[PBE+D3(BJ)] LiO₄I in I4₁/a, tetragonal: theoretical minimum direct band gap = 1.674 eV
[PBEsol] carbon in Fd3̄m, cubic, (111) slab, slab thickness 12.3 Å, H-passivated: γ (relative to bulk and molecular H₂) = -0.924 J/m2
[rVV10] ScGe2SbTe5 in P3m1: single-crystal elastic constant C13 = 26.94 GPa, single-crystal elastic constant C33 = 65.69 GPa, single-crystal elastic constant C44 = 25.25 GPa
[LDA] copper silver sulfide in Cmcm, orthorhombic: E_form = -0.15 eV atom⁻¹